Calculated properties

Task: estimate the LAK on r2SCAN geometries result for a Ga atom (bonded to 4 O; 3.90 Å from the defect) at an O vacancy holding one H (charge +1; as H on metal; the missing O was bonded to 1 In and 2 Ga; nearest metals Ga at 1.8 Å, Ga at 2.2 Å, In at 3.3 Å, In at 3.4 Å and Ga at 3.5 Å) in a-InGaZnO (In:Ga:Zn = 1:2:1) (remark: such values missed their lab check; a learned potential made the glass).
Answer: quadrupole coupling C_Q of ⁷¹Ga 15.8 MHz

Task: estimate the PBEsol on HSE06 geometries result for a native oxygen interstitial adjacent to niobium substituting for hafnium in monoclinic hafnium oxide (charge -2, spin 1/2, about C1 symmetry, nucleus: Hf with 8 O at 2.07 to 2.53 Å, 3.37 Å from the atom with the most spin) (remark: hardly checked against measurements for such a metal; the isotropic part lacks core polarization).
Answer: isotropic ¹⁷⁷Hf hyperfine coupling a 27.1 MHz and axial ¹⁷⁷Hf hyperfine coupling b (A∥ = a + 2b) -0.42 MHz

Task: estimate the TASK result for a V_O–H pair near the orthorhombic Hf₀.₅Zr₀.₅O₂(100)/amorphous Al₂O₃ heterointerface (at a depth of 0.7 Å in amorphous Al₂O₃ from interface 1) (remark: one site in one model; shallow levels aren't counted; the passivant doesn't stay bonded at the defect; its depth differs with its charge).
Answer: stable charge with the Fermi level at the VBM of orthorhombic Hf0.5Zr0.5O2 3 e and stable charge with the Fermi level at the CBM of orthorhombic Hf0.5Zr0.5O2 1 e

Q: What does LAK on r2SCAN geometries give for an O vacancy holding one H (charge 0; as H on metal; the missing O was bonded to 2 In and 1 Zn; nearest metals Zn at 1.8 Å, In at 2.2 Å, In at 2.3 Å, Zn at 2.9 Å and Ga at 3.5 Å) in amorphous In-Ga-Zn oxide (In:Ga:Zn = 2:1:2) (remark: not checked against measurements; a learned potential made the glass; it may ionize in a larger cell; this form is never the stable one in HSE06)?
A: The standard deviation of the whole ESR pattern from In, Ga and H hyperfine splittings is 242.6 mT, the standard deviation of the whole ESR pattern from In, Ga and H hyperfine splittings (without the nucleus that adds most) is 77.0 mT and the participation ratio of the spin (as a share of a cell of about 160 atoms) is 0.050.

Q: What does r2SCAN+rVV10 give for the reaction O-H* + TiCl4 → O-TiCl3* + HCl (first ligand exchange) on TiN(111) with a complete O monolayer in place of the next N and H on 33% of the O sites (0.93 nm² slab cell) (remark: a structure isn't fully relaxed)?
A: The length of the new Ti-O bond in the product is 1.85 Å.

Task: estimate the rev-vdW-DF2 result for SiH2Cl2 adsorbed on bare Ag(111) (coverage 0.87 per nm², intact) (remark: the same calculation in r2SCAN+rVV10 missed its lab check).
Answer: adsorption energy (negative if bound) -0.35 eV

Q: What does HSE06 give for hydrogen interstitial near the interface between orthorhombic HfO₂(100) and amorphous Al₂O₃ (on the a-Al₂O₃ side, 3.5 Å from interface 1, bonds: 1 O at charge +1, 2 Al at charge -1) (remark: one site in one model; a metastable level; this method missed its lab check; includes rebonding)?
A: The vertical level above valence band of orthorhombic HfO2 (charge 0 to -1) is 5.18 eV, the relaxation energy after the vertical transition (charge 0 to -1) is 2.71 eV, the vertical level above valence band of orthorhombic HfO2 (charge -1 to 0) is 0.48 eV, the relaxation energy after the vertical transition (charge -1 to 0) is 1.99 eV and the mass-weighted displacement ΔQ between the charge states (0/-1) is 4.2 amu^½ Å.

Task: estimate the HSE06 result for C on N's site with added H near the interface of pseudomorphic Al0.25Ga0.75N on GaN(0001) (4.2 Å deep in GaN, interface 1, Ga-face (0001) GaN/Al₀.₂₅Ga₀.₇₅N) (remark: one site in one model; the passivant doesn't stay bonded at the defect).
Answer: net spin moment (charge state +1) 1 μB and largest Hirshfeld spin of one atom, on C (charge state +1) 0.41 μB